HfSiO4 (space group I41/amd), Ti on Hf's site next to a vacancy of Hf, charge -1, spin 1/2, about C1 symmetry by PBEsol on HSE06 geometries (remark: this charge is never the stable one) → summed spin population Σρ(Hf) -0.01 electrons, summed spin population Σρ(O) 1.01 electrons, summed spin population Σρ(Si) -0.01 electrons, summed spin population Σρ(Ti) 0.00 electrons
monoclinic HfO2 (space group P2_1/c, #14), Re dopant on a Hf site, q = +2, S = 1/2, approximately C1 symmetry by r2SCAN on HSE06 geometries → summed spin population Σρ(Hf) 0.03 electrons, summed spin population Σρ(O) 0.24 electrons, summed spin population Σρ(Re) 0.74 electrons